| Compound | Symmetry | Case | Method | Remark | Result | experiment |
|---|---|---|---|---|---|---|
| Bi2TmSe4Br | P4/mmm, #123 | - | MACE-MPA-0 (machine-learned potential) | without LO-TO splitting | highest-frequency Γ mode without LO–TO splitting 178 1/cm | - |
| wurtzite BP | P63mc | -1.6% uniaxial strain along [11-20] | r²SCAN | - | cell parameter a 3.180 Å; c lattice constant 5.293 Å; theoretical density 3.021 g/cm³; ⟨dNN⟩ 1.942 Å; distance from boron to the closest atom in its first coordination shell 1.942 Å; longest B–X distance (X = first-shell neighbor) 1.977 Å | unstrained BP (zincblende, F-43m): density 2.9693 g/cm³ |